Formula & Case & Method & Remark & Result \\
\hline
amorphous In-Zn-O with In:Zn = 2:1 & In atom (neighbours O at 2.02, 2.07, 2.10, 2.29 and 2.37 Å; nearest metal Zn at 2.78 Å; 2.72 Å from the defect) at an O vacancy with one H 3.6 Å away (charge 0; as H on metal; the missing O was bonded to 3 In; the metals nearest to the vacant site are In at 2.0 Å, In at 2.0 Å, In at 2.7 Å, In at 3.4 Å and In at 3.5 Å) & r2SCAN & a learned potential made the glass; it may ionize in a larger cell; this form is never the stable one in HSE06 & s-channel spin population in the atom's projector augmented-wave sphere -0.002 electrons; p spin population ρ$_p$ inside the atom's PAW sphere 0.002 electrons; spin-up minus spin-down d occupation in the atom's PAW sphere 0.005 electrons \\
amorphous Ga-Zn-O with Ga:Zn = 5:1 & O atom (neighbours Ga at 1.85 Å (which has 4 O), Ga at 1.86 Å (3 O), Ga at 1.89 Å (4 O); 2.87 Å from the defect) at an O vacancy holding one H (charge 0; as H on metal; the missing O was bonded to 3 Ga; nearest metals Ga at 1.6 Å, Ga at 1.7 Å, Ga at 2.3 Å, Ga at 3.3 Å and Ga at 3.4 Å) & HSE06 on r2SCAN geometries & a learned potential made the glass; this form is never the stable one in HSE06 & s-channel spin population in the atom's projector augmented-wave sphere 0.005 electrons; p spin population ρ$_p$ inside the atom's PAW sphere 0.023 electrons \\
amorphous In-Ga oxide (In:Ga = 1:1) & In atom (neighbours O at 2.04, 2.09, 2.13, 2.14 and 2.18 Å; nearest metal Ga at 2.94 Å; 4.82 Å from the defect) at an O vacancy holding one H (charge 0; as H on metal; the missing O was bonded to 2 In and 1 Ga; nearest metals Ga at 2.0 Å, In at 2.0 Å, In at 2.1 Å, In at 3.7 Å and Ga at 3.7 Å) & LAK on r2SCAN geometries & a learned potential made the glass; it may ionize in a larger cell; this form is never the stable one in HSE06 & s-channel spin population in the atom's projector augmented-wave sphere 0.003 electrons; p spin population ρ$_p$ inside the atom's PAW sphere 0.001 electrons; spin-up minus spin-down d occupation in the atom's PAW sphere 0.000 electrons \\
a-InGaZnO (In:Ga:Zn = 2:3:1) & In atom (neighbours O at 2.12, 2.15, 2.17, 2.21 and 2.38 Å; H at 2.08 Å; nearest metal Ga at 2.92 Å; 2.08 Å from the defect) at an O vacancy with one H 3.3 Å away (charge 0; as H on metal; the missing O was bonded to 2 In, 1 Ga and 1 Zn; the metals nearest to the vacant site are In at 1.9 Å, In at 2.0 Å, In at 2.6 Å, In at 2.8 Å and Ga at 3.4 Å) & r2SCAN & a learned potential made the glass; this form is never the stable one in HSE06 & s-channel spin population in the atom's projector augmented-wave sphere 0.001 electrons; p spin population ρ$_p$ inside the atom's PAW sphere 0.000 electrons; spin-up minus spin-down d occupation in the atom's PAW sphere 0.000 electrons \\
a-InGaZnO (In:Ga:Zn = 1:3:6) & Zn atom (neighbours O at 1.88, 1.93 and 1.98 Å; nearest metal Ga at 2.66 Å; 4.66 Å from the defect) with the most spin in its sphere at an O vacancy holding one H (charge 0; as H on metal; the missing O was bonded to 2 Ga and 1 Zn; nearest metals Ga at 1.7 Å, Zn at 2.0 Å, Ga at 2.3 Å, Zn at 3.2 Å and Ga at 3.3 Å) & HSE06 on r2SCAN geometries & a learned potential made the glass; this form is never the stable one in HSE06 & s-channel spin population in the atom's projector augmented-wave sphere 0.072 electrons; p spin population ρ$_p$ inside the atom's PAW sphere 0.077 electrons; spin-up minus spin-down d occupation in the atom's PAW sphere 0.004 electrons \\
amorphous InGaZnO$_4$ quenched at 3 K/ps & O atom (neighbours Ga at 1.85 Å (which has 2 O), Zn at 2.00 Å (4 O), In at 2.20 Å (6 O), In at 2.36 Å (6 O); 3.06 Å from the defect) at an O vacancy holding one H (charge 0; as H on metal; the missing O was bonded to 2 In and 1 Ga; nearest metals Ga at 1.7 Å, In at 2.0 Å, In at 2.4 Å, Ga at 3.3 Å and Zn at 3.4 Å) & LAK on r2SCAN geometries & a learned potential made the glass; it may ionize in a larger cell; this form is never the stable one in HSE06 & s-channel spin population in the atom's projector augmented-wave sphere 0.005 electrons; p spin population ρ$_p$ inside the atom's PAW sphere 0.049 electrons \\
a-InGaZnO (In:Ga:Zn = 3:1:2) & In atom (neighbours O at 2.06, 2.10, 2.13, 2.13 and 2.17 Å; nearest metal Zn at 2.87 Å; 6.23 Å from the defect) at an O vacancy holding one H (charge 0; as H on metal; the missing O was bonded to 2 In and 1 Ga; nearest metals Ga at 1.8 Å, In at 2.4 Å, In at 2.5 Å, Ga at 3.1 Å and Zn at 3.2 Å) & HSE06 on r2SCAN geometries & a learned potential made the glass; it may ionize in a larger cell; this form is never the stable one in HSE06 & s-channel spin population in the atom's projector augmented-wave sphere 0.003 electrons; p spin population ρ$_p$ inside the atom's PAW sphere 0.001 electrons; spin-up minus spin-down d occupation in the atom's PAW sphere 0.001 electrons \\
amorphous In-Zn-O with In:Zn = 1:2 & In atom (neighbours O at 2.05, 2.11, 2.13, 2.22 and 2.24 Å; nearest metal Zn at 3.06 Å; 4.64 Å from the defect) at an O vacancy with one H 2.7 Å away (charge 0; as H on metal; the missing O was bonded to 1 In and 3 Zn; the metals nearest to the vacant site are Zn at 1.8 Å, Zn at 1.9 Å, Zn at 1.9 Å, In at 2.6 Å and In at 2.9 Å) & LAK on r2SCAN geometries & a learned potential made the glass; it may ionize in a larger cell; this form is never the stable one in HSE06 & s-channel spin population in the atom's projector augmented-wave sphere 0.003 electrons; p spin population ρ$_p$ inside the atom's PAW sphere 0.000 electrons; spin-up minus spin-down d occupation in the atom's PAW sphere 0.000 electrons \\
a-InGaZnO (In:Ga:Zn = 3:2:1) & In atom (neighbours O at 2.05, 2.16, 2.19, 2.21, 2.36 and 2.60 Å; nearest metal Zn at 3.18 Å; 4.51 Å from the defect) at an O vacancy with one H 3.1 Å away (charge 0; as H on metal; the missing O was bonded to 2 In and 2 Ga; the metals nearest to the vacant site are Zn at 2.2 Å, In at 2.2 Å, In at 2.3 Å, In at 2.5 Å and Ga at 3.6 Å) & HSE06 on r2SCAN geometries & a learned potential made the glass; it may ionize in a larger cell; this form is never the stable one in HSE06 & s-channel spin population in the atom's projector augmented-wave sphere 0.011 electrons; p spin population ρ$_p$ inside the atom's PAW sphere 0.002 electrons; spin-up minus spin-down d occupation in the atom's PAW sphere 0.000 electrons \\
amorphous Ga-Zn-O with Ga:Zn = 2:1 & O atom (neighbours Ga at 1.86 Å (which has 4 O), Ga at 1.89 Å (3 O), Zn at 1.98 Å (4 O); 3.79 Å from the defect) at an O vacancy holding one H (charge 0; as H on metal; the missing O was bonded to 2 Ga and 1 Zn; nearest metals Ga at 1.8 Å, Ga at 1.9 Å, Zn at 3.3 Å, Ga at 3.3 Å and Ga at 3.3 Å) & LAK on r2SCAN geometries & a learned potential made the glass; the structure isn't a minimum in HSE06; it may ionize in a larger cell; this form is never the stable one in HSE06 & s-channel spin population in the atom's projector augmented-wave sphere 0.010 electrons; p spin population ρ$_p$ inside the atom's PAW sphere 0.058 electrons \\
a-InGaZnO (In:Ga:Zn = 1:4:1) & O atom (neighbours Ga at 1.99 Å (which has 4 O), Zn at 2.09 Å (4 O), In at 2.17 Å (5 O), Ga at 2.24 Å (6 O), In at 2.58 Å (5 O); 2.97 Å from the defect) at an O vacancy holding one H (charge 0; as H on metal; the missing O was bonded to 1 In, 1 Ga and 1 Zn; nearest metals In at 1.9 Å, Ga at 1.9 Å, Zn at 2.3 Å, Ga at 3.5 Å and Ga at 3.7 Å) & LAK on r2SCAN geometries & a learned potential made the glass; it may ionize in a larger cell; this form is never the stable one in HSE06 & s-channel spin population in the atom's projector augmented-wave sphere 0.014 electrons; p spin population ρ$_p$ inside the atom's PAW sphere 0.056 electrons \\
amorphous Ga-Zn oxide (Ga:Zn = 1:2) & O atom (neighbours Zn at 1.92 Å (which has 3 O), Zn at 1.93 Å (4 O), Zn at 1.95 Å (4 O), Zn at 2.08 Å (5 O); 3.52 Å from the defect) at an O vacancy holding one H (charge 0; as H on metal; the missing O was bonded to 1 Ga and 3 Zn; nearest metals Zn at 1.7 Å, Zn at 2.0 Å, Zn at 2.1 Å, Ga at 2.2 Å and Zn at 3.3 Å) & HSE06 on r2SCAN geometries & a learned potential made the glass; this form is never the stable one in HSE06 & s-channel spin population in the atom's projector augmented-wave sphere 0.006 electrons; p spin population ρ$_p$ inside the atom's PAW sphere 0.046 electrons \\
amorphous In-Zn-O with In:Zn = 1:1 & Zn atom (neighbours O at 1.91, 1.93 and 2.00 Å; nearest metal Zn at 2.78 Å; 2.27 Å from the defect) at an O vacancy holding one H (charge 0; as H on metal; the missing O was bonded to 1 In and 2 Zn; nearest metals Zn at 1.6 Å, In at 2.1 Å, Zn at 2.3 Å, In at 2.9 Å and Zn at 3.4 Å) & LAK on r2SCAN geometries & a learned potential made the glass; this form is never the stable one in HSE06 & s-channel spin population in the atom's projector augmented-wave sphere 0.023 electrons; p spin population ρ$_p$ inside the atom's PAW sphere 0.038 electrons; spin-up minus spin-down d occupation in the atom's PAW sphere 0.015 electrons \\
amorphous In-Zn-O with In:Zn = 5:1 & O atom (neighbours In at 2.04 Å (which has 3 O), In at 2.07 Å (6 O), In at 2.17 Å (6 O); 4.67 Å from the defect) at an O vacancy holding one H (charge 0; as H on metal; the missing O was bonded to 4 In; nearest metals In at 1.8 Å, In at 2.4 Å, In at 2.7 Å, In at 2.7 Å and Zn at 3.4 Å) & r2SCAN & a learned potential made the glass; it may ionize in a larger cell; this form is never the stable one in HSE06 & s-channel spin population in the atom's projector augmented-wave sphere 0.004 electrons; p spin population ρ$_p$ inside the atom's PAW sphere 0.059 electrons \\
amorphous In-Ga-O with In:Ga = 1:2 & H atom (neighbours Ga at 1.66 Å (which has 4 O), In at 2.10 Å (6 O); nearest O at 2.53 and 2.60 Å) at an O vacancy holding one H (charge 0; as H on metal; the missing O was bonded to 2 In and 2 Ga; nearest metals Ga at 1.7 Å, Ga at 2.3 Å, In at 2.4 Å, In at 2.6 Å and Ga at 3.6 Å) & LAK on r2SCAN geometries & a learned potential made the glass; it may ionize in a larger cell; this form is never the stable one in HSE06 & s-channel spin population in the atom's projector augmented-wave sphere 0.002 electrons \\
amorphous In-Ga-O with In:Ga = 3:1 & H atom (neighbours In at 1.87 Å (which has 5 O), In at 1.92 Å (5 O); nearest O at 2.31 and 2.58 Å) at an O vacancy with one H 3.2 Å away (charge 0; as H on metal; the missing O was bonded to 4 In; the metals nearest to the vacant site are In at 1.9 Å, In at 2.0 Å, In at 2.4 Å, In at 3.8 Å and In at 3.8 Å) & r2SCAN & a learned potential made the glass; it may ionize in a larger cell; this form is never the stable one in HSE06 & s-channel spin population in the atom's projector augmented-wave sphere 0.007 electrons \\